{"compound": "PtNa2C2", "space_group": "P-3m1", "method": "HSE06+SOC", "intrinsic S at room temperature (DOS scattering model) [μV/K]": -999, "intrinsic S at T = 600 K (DOS scattering model) [μV/K]": -532, "intrinsic S at T = 900 K (DOS scattering model) [μV/K]": -365}
{"compound": "CuGePS", "space_group": "R3m", "method": "r²SCAN+SOC", "remark": "The undoped crystal's own electrons and holes change the coefficient by 10 μV/K or more up to 10¹⁹ per cm³ at 300 K, up to 10²⁰ at 600 K and up to 10²⁰ at 900 K, and the second set's often at heavier doping and lower temperature too. Those values, of which some even have their sign reversed, hang on the gap, and on giving electrons and holes the same relaxation time. r2SCAN usually makes a gap too narrow. HSE06 gives these bands a gap of 0.63 eV", "intrinsic S at room temperature (DOS scattering model) [μV/K]": -104, "intrinsic S at T = 600 K (DOS scattering model) [μV/K]": -96, "intrinsic S at T = 900 K (DOS scattering model) [μV/K]": -88}
{"compound": "AgBaAs", "space_group": "P63/mmc", "method": "HSE06+SOC", "intrinsic S at T = 600 K (DOS scattering model) [μV/K]": 280, "intrinsic S at T = 900 K (DOS scattering model) [μV/K]": 276}
{"compound": "PdHg2Tl2Cl8", "space_group": "C2/m", "method": "r²SCAN+SOC", "remark": "The holes are so heavy that they may hop rather than move in bands, which the calculation assumes", "intrinsic S at T = 900 K (DOS scattering model) [μV/K]": -973}